Computed values

crystal & space group & case & theory & remark & result \\
\hline
MgInCrO$_4$ & P4$_1$22, #91 & - & r²SCAN+U and HSE06 & signs depend on the cell's orientation & piezoelectric stress coefficient (e14) -0.03 C/m² \\
PtSe$_4$ & P2$_1$/c, #14 & T = 300 K & r²SCAN+rVV10 & metallic, and in good metals electrons carry most of the heat; the lattice part leaves out scattering by electrons, so may be too high & lattice thermal conductivity (a) 1.3 W/(m K); lattice thermal conductivity (b) 8.8 W/(m K); lattice thermal conductivity (c) 6.2 W/(m K) \\
Cu$_2$CdGeTeS$_3$ & Cm, #8 & - & r²SCAN & - & highest phonon frequency 365 cm-1; highest longitudinal phonon frequency at gamma 365 cm-1; mean phonon frequency 175 cm-1; Debye temperature of the mean phonon frequency 336 K; widest phonon gap 44 cm-1; zero point energy 32.6 meV/atom \\
BaAu2GeSe3S & P1 & - & r²SCAN and r²SCAN+rVV10 & signs depend on the cell's orientation & ions' part of the Pockels coefficient (r21) 5.45 pm/V; ions' part of the Pockels coefficient (r31) -4.39 pm/V; ions' part of the Pockels coefficient (r62) 1.20 pm/V; ions' part of the Pockels coefficient (r53) -0.52 pm/V; ions' part of the Pockels coefficient (r12) 0.62 pm/V; ions' part of the Pockels coefficient (r61) 0.19 pm/V \\
double perovskite calcium magnesium tungstate & - & - & r²SCAN & - & rms displacement at 298 K (W, a) 0.056 Å; rms displacement at 298 K (W, b) 0.055 Å; rms displacement at 298 K (W, c) 0.055 Å; rms displacement at 298 K (O, a) 0.080 Å; rms displacement at 298 K (O, b) 0.079 Å; rms displacement at 298 K (O, c) 0.080 Å \\
orthorhombic barium disilicide & - & electrons in the conduction band & r²SCAN + SOC & The undoped crystal's own electrons and holes change the coefficient by 10 μV/K or more up to 10¹⁸ per cm³ at 900 K, and the second set's often at heavier doping and lower temperature too. Those values hang on the gap, and on giving electrons and holes the same relaxation time. r2SCAN usually makes a gap too narrow. HSE06 gives these bands a gap of 1.28 eV & Seebeck coefficient at 900 K (doping 1e+18 per cm³) -560 μV/K; Seebeck coefficient at 900 K (doping 1e+19 per cm³) -538 μV/K; Seebeck coefficient at 900 K (doping 1e+20 per cm³) -345 μV/K; Seebeck coefficient at 900 K (doping 1e+21 per cm³) -161 μV/K \\
ZnInGaTeS$_3$ & P1, #1 & electrons in the conduction band & HSE06 + SOC & - & highest power factor over relaxation time (300 K) 2.1 ×10¹⁰ W/(m K² s); highest power factor over relaxation time (600 K) 8.3 ×10¹⁰ W/(m K² s); highest power factor over relaxation time (900 K) 18 ×10¹⁰ W/(m K² s) \\
ScAlF6 & Fm-3m & - & HSE & - & electronic permittivity 1.93; refractive index 1.39; birefringence 0.000; reflectance below the gap 0.027; electronic polarisability 6.28 Å³ per formula unit \\